{"compound": "Y2Rh3Ir2B4", "space_group": "Fmmm", "method": "r²SCAN", "worst-axis ρ0λ [×10⁻¹⁶ Ω m²]": 31.4}
{"compound": "Ca3B2N4", "space_group": "Pnnm", "method": "r²SCAN", "K0 [GPa]": 93}
{"compound": "Ca3PdSb2", "space_group": "Pnma", "method": "r2SCAN+rVV10 shifted to the HSE06 gap", "calculated offset of the absorption onset above the band gap [eV]": 0.23, "direct absorption onset at α = 10 μm⁻¹ [eV]": 1.57, "absorption coefficient at 589 nm from direct transitions [per μm]": 24, "photovoltaic efficiency limit of a 0.5 μm film from direct optical transitions [%]": 16.6}
{"compound": "Ba3GaO4F", "space_group": "I4/mcm", "method": "r²SCAN", "5p orbital population per Ba atom (occupied states)": 5.9, "centre of gravity of the occupied Ba 5p states with respect to the top of the valence band [eV]": -10.87, "4s orbital population per Ga atom (occupied states)": 0.5, "centre of gravity of the occupied Ga 4s states with respect to the top of the valence band [eV]": -4.34, "4p orbital population per Ga atom (occupied states)": 0.8, "centre of gravity of the occupied Ga 4p states with respect to the top of the valence band [eV]": -2.25}
{"compound": "C28H16N10NiS4", "space_group": "I-4", "method": "r2SCAN+rVV10", "conduction-band effective mass [m_0]": 2.50}
{"compound": "La4Mg3In", "space_group": "R-3m", "method": "r²SCAN", "ΔHf [eV per atom]": -0.26}
{"compound": "Na3Zn2O4", "space_group": "Pnnm", "method": "r²SCAN", "ΔHf [eV per atom]": -1.44}
{"compound": "RbBiPo2", "space_group": "R-3m", "method": "HSE", "calculated smallest direct band-gap energy Eg,dir [eV]": 1.01, "calculated fundamental gap including spin–orbit effects [eV]": 0.00}
{"compound": "Ba3Ga2GeSi", "space_group": "Imm2", "method": "r²SCAN", "shear modulus of elasticity [GPa]": 24.3, "modulus of elasticity in tension [GPa]": 59.9, "Poisson ratio (ν)": 0.23, "mass per unit volume [g/cm³]": 5.00, "K [GPa]": 37.1, "AU": 0.55}
{"compound": "MgPtCu4", "space_group": "F-43m", "method": "r²SCAN", "average volume per atom [Å³/atom]": 13.1}
{"compound": "Sc6P3SeS2", "space_group": "C2/m", "method": "r²SCAN", "remark": "metallic, and in good metals electrons carry most of the heat", "bulk/shear modulus ratio": 1.44, "longitudinal wave speed cL [km s⁻¹]": 7.14, "speed of sound (transverse waves) [km s⁻¹]": 4.29, "mean sound velocity vm [km s⁻¹]": 4.75, "Debye temperature θD [K]": 532, "minimum lattice thermal conductivity [W/mK]": 1.2}
{"compound": "Na4Cu3FeO8", "space_group": "R-3m", "method": "r2SCAN+U shifted to the HSE06 gap", "n⊥c (λ = 589 nm)": 2.84, "nc(589 nm)": 2.30}